Tersoff (force field) run on C (Ia-3), -2.4% biaxial strain in the (110) plane finished: E_strained − E_unstrained = 20.83 meV per atom, mean biaxial stress (tension positive) = -26.74 GPa
PET-OMat-S (machine-learned potential) run on monoclinic intermetallic Ti2NiAl5 (P2) finished: E_form = -0.24 eV per atom